Computed values

[DFT-r2SCAN] Ti3NaO2N2 (space group No. 166): incompressibility = 191 GPa
[DFT-r2SCAN] BeAl2SiO6 (space group Pnma): incompressibility = 252 GPa
[DFT-r2SCAN] beta-SrCN2, (01-12) surface: IP = 4.4 eV
[r²SCAN+U+rVV10] InCu2O4 (space group No. 88): calculated density = 7.10 g/cm3, signed distance to the hull of all other phases (positive above) = 19 meV per atom
[r²SCAN+rVV10] NH4C2HO4N6 (space group No. 14): net spin moment = 0.0 μ_B/atom
[DFT-r2SCAN] AlCaSiN3 (space group No. 9), (010) surface: γ_surf = 1.8 J/m2
[DFT-r2SCAN] MgS (space group P4/m), (101) surface (remark: perhaps lowered by a distortion): γ_surf = 0.9 J/m2
[DFT-HSE06] AuNa3Te2Br12 (space group No. 2): computed electronic band gap = 2.7 eV
[DFT-HSE06] ZrMo2O8 (space group Pmn21): computed electronic band gap = 4.6 eV
[DFT-r2SCAN] thortveitite-type Mg2As2O7 (space group No. 12), neutral missing O atom: change in total cell magnetization due to one vacancy = 0.00 μ_B
[r²SCAN+rVV10] LaCdAsSe (space group Pmmn): formation energy = -1.3 eV per atom
[the study of doping limits (r²SCAN+rVV10, against HSE06's band edges)] Nb2SrSe4 (space group No. 57): p-type doping limit above the VBM = -1.33 eV, n-type doping limit below the conduction band minimum = 1.06 eV